DFT results

adsorbate-free Si(100) with buckled Si-Si dimers in a p(2×2) arrangement, C atom (bonded to 3 H and C) of intact adsorbed acetic acid, adsorption density 0.85 nm⁻² | r²SCAN ΔSCF on r²SCAN+rVV10 geometries (remark: not checked against measurements) | C 1s core-level shift with respect to C bound to 3 H and another C in gaseous AcOH: -2.13 eV | ΔBE_initial-state(C 1s) vs. C bonded to 3 H and C in AcOH(g): -0.15 eV | C 1s final-state shift vs. C with 3 H and one C as nearest neighbors in AcOH vapor: -1.98 eV
reaction GeHCl(g) → GeCl(g) + H(g) | r²SCAN-D4//ωB97X-D3(BJ) (remark: not checked against measurements) | energy required to break the bond at T = 0 K: 2.71 eV
dried amorphous SiO2, with strained, exposed Si and 1.4 free OH per nm², reaction MoO2Cl2 → MoO2Cl2* (in which the surface's O-Si bond parts) at a full inhibitor layer of aniline (bound by aniline → C6H6N* + H*; 1.4 per nm²), less one molecule per cell,, 1.45 nm² cell, gas at 10 Pa | transition-state theory on r²SCAN+rVV10 (remark: not checked against measurements; an unconfirmed saddle; one patch of a glass that a learned potential made; the product can fall back, so it assumes a further step that takes 1 s; the slab has a lower form; with estimated vibrations) | log₁₀ of the net reaction rate per surface site (s⁻¹) at 250 °C, side reactions ignored: 3.0 | log₁₀ of the net reaction rate per surface site (s⁻¹) at 400 °C, side reactions ignored: 1.6 | log₁₀ of the net reaction rate per surface site (s⁻¹) at 550 °C, side reactions ignored: -1.0
clean Cu(111), reaction C2F3O2* → C2F3O* + O* at a full inhibitor layer of CF3COOH (bound by CF3COOH → C2O2F3* + ½ H2; 6.1 per nm²), 1.48 nm² of surface per supercell | rev-vdW-DF2//r²SCAN+rVV10 (remark: r2SCAN+rVV10 missed its lab check on layers' densities and losses; other bonds change too; the products may lie far above their lowest places) | reaction energy to the adsorbed products: 1.94 eV
MoO(HCl)(NH)Cl2/β-Mo2N(001) (mixed Mo/N termination) | r²SCAN+rVV10//rev-vdW-DF2 (remark: the same calculation in rev-vdW-DF2 missed its lab check; some starts fell apart, so it may be short-lived) | E_f [Mo(s)/HCl(g)/NH3(g)/H2O(g)/H2(g) references]: -6.00 eV
the reaction Al(C2H5)2* + ScI3* → Al(C2H5)2I* + ScI2* on Al/Sc-terminated Al3Sc(111) | rev-vdW-DF2 (remark: this method puts whole depositions too far uphill; an adsorbate has partly split) | ΔE of reaction with adsorbates at infinite separation: 0.69 eV
ScSi in Cmcm, (111) surface, outer planes as cut: Sc/Sc/Si/Si at depths of 0.0/0.6/0.7/2.5 Å, axes: 4.0 × 9.9 × 3.7 Å | RPBE//rev-vdW-DF2 (remark: not checked against measurements) | γ_surf (at mid-range chemical potentials): 1.9 J/m²
clean W(110), (cyclopentadienyl)tris(dimethylamido)hafnium adsorbed on a full inhibitor layer of 3-hexyne (bound by hexyne → C6H9* + ½ H2; 3.4 per nm²), 1.48 nm² periodic slab, gas held at 10 Pa | transition-state theory on rev-vdW-DF2//r²SCAN+rVV10 (remark: not checked against measurements; with estimated vibrations) | lg θeq for molecular adsorption at 250 °C, with no reactions considered: -9.3